Zr5Sn3Se (P63/mcm) was studied in r2SCAN, where its shear modulus equals 73.2 GPa, its Young's modulus equals 182 GPa, its Poisson ratio equals 0.24, its density equals 7.60 g/cm³, its hydrostatic bulk modulus equals 116 GPa and its universal anisotropy index equals 0.04.